Al1 Zn1 [#129], neutral antisite Al on the Zn sublattice (AlZn), 32 atoms/cell
functional: DFT-PBEsol
remark: doubtful
density of states within about 0.4 eV of the Fermi level: 0.345 states/eV per atom

YZr2Pt9 [P4/mmm]
functional: OFR2
density of states within about 0.4 eV of the Fermi level: 0.364 states/eV per atom

Nb1 S2 Se2 Sn1 [#2]
functional: TM
density of states within about 0.4 eV of the Fermi level: 0.384 states/eV per atom

Ag4 Al1 Ca2 Zn3 [#115], neutral Zn vacancy (VZn) (5-fold site), 30 atoms/cell
functional: DFT-HSE06
density of states within about 0.4 eV of the Fermi level: 0.362 states/eV per atom

cubic CaMn7O12, neutral O vacancy (VO), 40 atoms/cell
functional: DFT-PBEsol
remark: not the ground state
density of states within about 0.4 eV of the Fermi level: 0.384 states/eV per atom
spin polarisation near the Fermi level: -3.66 %
net spin moment of the cell: 53.2 μB
largest spin moment on one atom: 3.608 μB

Ba2 Ca1 In2 Sb4 [#12], neutral Ba vacancy (VBa), 36 atoms/cell
functional: DFT-PBEsol
density of states within about 0.4 eV of the Fermi level: 0.216 states/eV per atom

F6 Hg1 K1 Li1 Rb1 [#216]
functional: r2SCAN-L
density of states within about 0.4 eV of the Fermi level: 0.460 states/eV per atom

Nb1 Te6 Ti2 [#12]
functional: r2SCAN+D3(BJ)
density of states within about 0.4 eV of the Fermi level: 0.542 states/eV per atom
shear modulus (Hill average): 17.23 GPa
Young's modulus (Hill average): 43.60 GPa
Poisson's ratio (Hill average): 0.266

Au1 V5 [#65], neutral antisite vanadium on the Au sublattice, 24 atoms/cell
functional: DFT-r2SCAN
density of states within about 0.4 eV of the Fermi level: 1.021 states/eV per atom

B1 Co3 Fe1 Y1 [#191]
functional: DFT-HSE06
density of states within about 0.4 eV of the Fermi level: 0.315 states/eV per atom
spin polarisation near the Fermi level: -18.85 %
largest spin moment on one atom: 3.035 μB
experiment: ordered moment 1.9 μB (for Fe, 300 K, 2c site, neutron diffraction)

B1 Ir1 [#194], neutral B vacancy (VB), 32 atoms/cell
functional: DFT-PBEsol
density of states within about 0.4 eV of the Fermi level: 0.302 states/eV per atom

Hf2 N3 Ti1 [#11]
functional: r2SCAN+SOC
density of states within about 0.4 eV of the Fermi level: 0.345 states/eV per atom

Au2 In1 [#139], Cu on the Au site (CuAu), substitution level 1/18
functional: DFT-r2SCAN
density of states within about 0.4 eV of the Fermi level: 0.309 states/eV per atom

A15 Nb3Sn, Ag on the Sn site (AgSn), substitution level 1/8
functional: DFT-r2SCAN
density of states within about 0.4 eV of the Fermi level: 1.095 states/eV per atom

Fe5 Si1 [#65], Sn on the Si site (SnSi), substitution level 1/6
functional: DFT-r2SCAN
density of states within about 0.4 eV of the Fermi level: 0.617 states/eV per atom
spin polarisation near the Fermi level: -25.11 %
net spin moment of the cell: 70.11 μB
largest spin moment on one atom: 2.601 μB

Ni1 Pt2 Ta1 [#59], Ti on the Ta site (TiTa), substitution level 1/8
functional: BEEF-vdW
density of states within about 0.4 eV of the Fermi level: 0.562 states/eV per atom

Fe2Pt5Ni3 [P4/mmm], Ir substituting for Pt (site 2 of 3), 4% Ir
functional: r2SCAN+rVV10
density of states within about 0.4 eV of the Fermi level: 0.902 states/eV per atom
spin polarisation near the Fermi level: -56.23 %
net spin moment of the cell: 55.55 μB
largest spin moment on one atom: 3.296 μB

Cu1 Ni1 Zn1 Zr1 [#216], Co on the Ni site (CoNi), substitution level 1/8
functional: DFT-r2SCAN
density of states within about 0.4 eV of the Fermi level: 0.632 states/eV per atom
spin polarisation near the Fermi level: 1.67 %
net spin moment of the cell: 0.702 μB
largest spin moment on one atom: 1.619 μB

C3 O1 Sc8 Se3 [#166], neutral interstitial O (O_i), 30 atoms/cell
functional: DFT-HSE06
density of states within about 0.4 eV of the Fermi level: 0.252 states/eV per atom

Co3 Cu5 Ru2 [#187], Pt on the Ru site (PtRu), x_Pt = 25%
functional: DFT-r2SCAN
density of states within about 0.4 eV of the Fermi level: 0.637 states/eV per atom
spin polarisation near the Fermi level: -12.94 %
net spin moment of the cell: 10.66 μB
largest spin moment on one atom: 1.999 μB

Nb3Mo4 [R-3], Ta substituting for Nb, 8.33% Ta
functional: DFT-r2SCAN
density of states within about 0.4 eV of the Fermi level: 0.597 states/eV per atom

Y2PdAu3Ga4 [P-4m2]
functional: DFT-PBEsol
density of states within about 0.4 eV of the Fermi level: 0.480 states/eV per atom

Nb4BC [Fdd2]
functional: DFT-PBEsol
density of states within about 0.4 eV of the Fermi level: 0.633 states/eV per atom
energy of mixing from Nb2C and Nb2B in the Pnnm structure: -6.908 meV/atom

Au5 Cu3 Sn8 [#156], Al on the Sn site (AlSn) (site 6 of 8), substitution level 1/24
functional: r2SCAN+SOC
density of states within about 0.4 eV of the Fermi level: 0.326 states/eV per atom

Co2 Fe1 Ni2 Ru3 [#42]
functional: BEEF-vdW
density of states within about 0.4 eV of the Fermi level: 1.313 states/eV per atom
spin polarisation near the Fermi level: -2.97 %
largest spin moment on one atom: 2.423 μB

Cl1 Pd6 Se7 [#11], middle pair
functional: DFT (LDA)
density of states within about 0.4 eV of the Fermi level: 0.578 states/eV per atom

Sn5Ge5Si2 [Pm]
functional: DFT-HSE06
density of states within about 0.4 eV of the Fermi level: 0.035 states/eV per atom

Co3 Rh3 W2 [#187], neutral antisite W on the Rh sublattice (WRh), 24 atoms/cell
functional: DFT-HSE06
density of states within about 0.4 eV of the Fermi level: 0.374 states/eV per atom
spin polarisation near the Fermi level: 1.34 %
net spin moment of the cell: 14.24 μB
largest spin moment on one atom: 2.022 μB

Mg3 Ni4 P4 [#12], neutral Mg vacancy (VMg) (6-fold site), 33 atoms/cell
functional: DFT-PBEsol
density of states within about 0.4 eV of the Fermi level: 0.430 states/eV per atom

Se10 Sn3 Ta2 [#2], neutral antisite Se on the Sn sublattice (SeSn) (site 2 of 2), 30 atoms/cell
functional: GAM
density of states within about 0.4 eV of the Fermi level: 0.261 states/eV per atom

Co1 Ni3 Si4 Zr2 [#115]
functional: DFT (LDA)
density of states within about 0.4 eV of the Fermi level: 0.501 states/eV per atom

Ni4 Pt1 [#87], neutral Ni vacancy (VNi), 30 atoms/cell
functional: DFT-HSE06
remark: doubtful: the cells may be in different spin or electronic states, so their differences needn't come from the stated change
density of states within about 0.4 eV of the Fermi level: 0.303 states/eV per atom
spin polarisation near the Fermi level: -36.26 %
net spin moment of the cell: 23.78 μB
largest spin moment on one atom: 1.194 μB